DFT results

P_Si substitution at a Si dangling-bond site with two N and one O neighbours, near the Si₂N₂O/Si(001) interface, 3.4 Å into the amorphous Si2N2O from interface 2
functional: DFT (r2SCAN)
remark: one site in one model; one charge is only metastable; the same calculation in HSE06 missed its lab check
transition level above valence band of Si (+1/0): -0.76 eV
transition level above valence band of Si (0/-1): 2.02 eV

interstitial Si near the interface of HfO2/SiO2 on Si(001), 2.5 Å into the amorphous HfO2 from interface 2, the first interface of SiO2 with HfO2, bonded to 1 Hf + 3 O at charge +2, bonded to 1 Hf + 3 O at charge 0
functional: HISS
remark: one site in one model; one charge is only metastable; the glass itself may hold the carrier; includes a wider rearrangement of the stack; not converged with the cell's size; the same calculation in HSE06 missed its lab check
transition level above valence band of Si (+2/+1): 1.81 eV

a Si dangling bond (backed by two Si and one O) with Sb in place of the Si near the interface of Al2O3 on Si(001), 0.6 Å into the Si from interface 2, the lower (001) face of Si against Al2O3
functional: HISS
remark: one site in one model; the same calculation in HSE06 missed its lab check
transition level above valence band of Si (0/-1): 0.43 eV
transition level above valence band of Si (-1/-2): 1.38 eV

N_Si with additional H near the SiO₂/Si(001) interface of model 2, 0.8 Å into the amorphous SiO2 from interface 1
functional: hybrid DFT (HSE06)
remark: one site in one model; one charge is only metastable; includes a wider rearrangement of the stack; its rebonding leaves an atom further out short of a bond; its depth differs with its charge; this method missed its lab check
transition level above valence band of Si (+2/0): -0.54 eV
transition level above valence band of Si (+1/0): -1.17 eV

O vacancy near the interfaces of Hf₀.₅Zr₀.₅O₂ over SiO₂ on Si(001), 3.6 Å into the amorphous Hf0.5Zr0.5O2 from interface 2, the first interface of SiO2 with Hf0.5Zr0.5O2, at a site bonded to 1 Hf + 3 Zr
functional: hybrid DFT (HSE06)
remark: one site in one model; a metastable level; a nearby site is lower; a lower state of another sort isn't counted; this method missed its lab check
transition level above valence band of Si (+1/0): 0.67 eV
transition level below conduction band of Si (+1/0): 0.45 eV
transition level above valence band of amorphous SiO2 (+1/0): 4.15 eV
transition level below conduction band of amorphous SiO2 (+1/0): 3.32 eV
transition level above valence band of amorphous Hf0.5Zr0.5O2 (+1/0): 3.83 eV
transition level below conduction band of amorphous Hf0.5Zr0.5O2 (+1/0): 1.48 eV

vacant N site near the junction of Si₃N₄ with the (111) surface of Si, 0.8 Å into the amorphous Si3N4 from interface 1, at a site bonded to 3 Si
functional: DFT (r2SCAN)
remark: one site in one model; one charge is only metastable; the same calculation in HSE06 missed its lab check
transition level above valence band of Si (+1/0): 0.97 eV
transition level above valence band of Si (+1/-1): 0.86 eV

nitrogen on the silicon site near the Si₄O₅N₂/silicon(001) interface, 3.9 Å into the Si from interface 1
functional: TASK
remark: one site in one model; the same calculation in HSE06 missed its lab check
transition level above valence band of Si (0/-1): 0.76 eV

an O vacancy near the interface of ZrO2/SiO2 on Si(001), 0.8 Å into the amorphous SiO2 from interface 3, the second interface of SiO2 with ZrO2, at a site bonded to 1 Si + 2 Zr
functional: HISS
remark: one site in one model; one charge is only metastable; a nearby site is lower; a lower state of another sort isn't counted; the same calculation in HSE06 missed its lab check
transition level above valence band of Si (0/-1): 1.57 eV